Simulation summary

Within PBE+D3(BJ), a sheet of rhombohedral InSe (2 layers) is found to have a mean electron effective mass of 0.15 m_e.

ZrAs<sub>2</sub>S<sub>6</sub> (#84) was studied in PBEsol, where its mean electron effective mass equals 0.68 m_e.

A sheet of SnPtSeS<sub>3</sub> was studied in LDA, where its mean electron effective mass equals 0.56 m_e.

Within LDA, ScAsSe<sub>2</sub>Te (#160) (remark: doubtful: the gap is so narrow that the bands may be inverted) is found to have a mean electron effective mass of 0.60 m_e.

A sheet of 3R-WS<sub>2</sub> (#160) (4 layers) was studied in LDA, where its mean electron effective mass equals 0.59 m_e.

Within WC, NbPO5 (P4/nmm) is found to have a mean electron effective mass of 1.82 m_e.

Within PBEsol, Zn<sub>3</sub>TeN<sub>4</sub> (#31) is found to have a mean electron effective mass of 0.07 m_e.

Within LDA, a sheet of AgBiOCl<sub>2</sub> (#63) (2 layers) (remark: doubtful: the cells may differ in a second way, such as a distortion that only some of them made, so their differences needn't come from the stated change) is found to have a mean electron effective mass of 0.57 m_e.

Within PBEsol, Al<sub>4</sub>In<sub>2</sub>As<sub>5</sub>P (#8) is found to have a mean electron effective mass of 0.07 m_e.

Li4C2SO5 (C2) was studied in PBEsol (remark: doubtful), where its mean electron effective mass equals 1.82 m_e.

Within r²SCAN+D3(BJ), a sheet of ZrSn2S6 (C2/m) (1 layer) is found to have a mean electron effective mass of 0.71 m_e.

Within PBE+D3(BJ), BiSbSeSTe (#8) is found to have a mean electron effective mass of 0.16 m_e.

Li<sub>2</sub>ZrSiO<sub>5</sub> (#129) was studied in PBEsol, where its mean electron effective mass equals 1.07 m_e.

Cs<sub>3</sub>Cd<sub>2</sub>PbF<sub>9</sub> (#164) was studied in r²SCAN, where its mean electron effective mass equals 0.55 m_e.

Cs2Y2Cd2Te5Se (Amm2) was studied in PBE, where its mean electron effective mass equals 0.35 m_e.

Within vdW-DF-cx, a sheet of ordered Hf<sub>0.5</sub>Zr<sub>0.5</sub>S<sub>2</sub> (#10) (1 layer) (remark: doubtful) is found to have a mean electron effective mass of 0.40 m_e.